With ωB97M-V//ωB97X-D3(BJ), we obtain for gaseous Sc(NMe2)3 (name: tris(dimethylamido)scandium) a Sc 4s component of the MO hosting the attached electron after geometry relaxation of the anion of 36 %, a Sc 3d component of the MO hosting the attached electron after geometry relaxation of the anion of 30 %, a proportion of the added electron's orbital lying outside the occupied shells of the free atoms at the optimized anion geometry of 28 % and an rms radius of the anion orbital holding the extra electron after geometry relaxation of 2.6 Å.
With harmonic transition-state theory on optB88-vdW//rev-vdW-DF2, we obtain for MoI4* → MoI3* + I* on H-precovered, Si-terminated Mo3Si(110) (14.8 H/nm²) (1.35 nm² cell) (remark: the same calculation in rev-vdW-DF2 missed its lab check on clean surfaces' barriers; the layer rearranges into a higher form than its reference, and a lower one may exist; an adsorbed state may be short-lived; may be too fast, as any rise to the separated fragments isn't counted) a 200 °C forward rate constant, log10(k/s⁻¹) of 6.7, a 300 °C forward rate constant, log10(k/s⁻¹) of 7.8 and a 400 °C forward rate constant, log10(k/s⁻¹) of 8.6.